Calculated properties

formula; symmetry; method; remark; energy of mixing from MgZr4Zn and MgHf4Zn in the P4/mmm structure [meV/atom]
orthorhombic ordered Mg0.5Zn0.5Hf1.25Zr0.75; Imm2, #44; DFT-LDA; doubtful: it includes the strain energy of another functional's geometry; 12.06